Formula, Symmetry, System, Theory, Remark, Result
LaPdGeP, P4/nmm, -, rMS-RPBEl, -, density of states within about 0.4 eV of the Fermi energy 0.482 states/eV per atom
Hf2ZrTiN4, P4/mmm, "boron incorporated on the nitrogen sublattice (B_N) (next to 4 Hf and 2 Zr), 1 in 16", r²SCAN, -, density of states within about 0.4 eV of the Fermi energy 0.378 states/eV per atom
Sr2CaInN, P4/mmm, -, r²SCAN+SOC, -, density of states within about 0.4 eV of the Fermi energy 0.775 states/eV per atom
Ba2ZrFeO6, I4/mmm, "neutral nitrogen interstitial (N_i), 30-atom cell", GGA-PBEsol, doubtful: the cell isn't fully relaxed, density of states within about 0.4 eV of the Fermi energy 0.330 states/eV per atom; spin polarisation near the Fermi level -55.06 %; total magnetic moment per cell 8.181 μB; maximum spin magnetic moment on a single atom 3.450 μB
TaWS2Te2, P-6m2, "antimony incorporated on the tellurium sublattice (Sb_Te), 1 in 8", vdW-DF2, -, density of states within about 0.4 eV of the Fermi energy 0.564 states/eV per atom
Sc4Cu2ZnAl, R-3m, "neutral missing copper atom (v_Cu), 32-atom cell", HSE, -, density of states within about 0.4 eV of the Fermi energy 0.549 states/eV per atom
VW4Ge2Si8, Fmm2, "neutral antisite germanium on the tungsten sublattice (Ge_W) (next to 3 Ge and 7 Si), 45-atom cell", r²SCAN, -, density of states within about 0.4 eV of the Fermi energy 0.191 states/eV per atom
In5Ga3Te8, I4/mmm, "neutral hydrogen interstitial (H_i), 32-atom cell", GGA-PBEsol, -, density of states within about 0.4 eV of the Fermi energy 0.374 states/eV per atom
Pd2Rh2Ni, Cm, -, GGA-PBEsol, -, density of states within about 0.4 eV of the Fermi energy 1.680 states/eV per atom; spin polarisation near the Fermi level -5.46 %; maximum spin magnetic moment on a single atom 0.412 μB; mixing enthalpy with respect to I4/m Rh4Ni and I4/m Pd4Ni 61.00 meV/atom
Ta2PdS6, C2/m, -, rVV10, -, density of states within about 0.4 eV of the Fermi energy 0.130 states/eV per atom
IrAlO4, I41md, -, r²SCAN+SOC, -, density of states within about 0.4 eV of the Fermi energy 0.289 states/eV per atom
Co2CuAl3, P4/mmm, -, SCAN+rVV10, -, density of states within about 0.4 eV of the Fermi energy 0.364 states/eV per atom
Sr2MgAu4In3, C222, "Cd substituting for Au (site 1 of 3), 1 in 12", HSE12, -, density of states within about 0.4 eV of the Fermi energy 0.384 states/eV per atom
Pd3In, Pm-3m, -, HSE12s, -, density of states within about 0.4 eV of the Fermi energy 0.466 states/eV per atom
Mg5Pd6Sn, P2/m, -, vdW-DF3-opt1, -, density of states within about 0.4 eV of the Fermi energy 0.389 states/eV per atom
Zr3AlC2 MAX phase, P63/mmc, -, N12, -, density of states within about 0.4 eV of the Fermi energy 0.317 states/eV per atom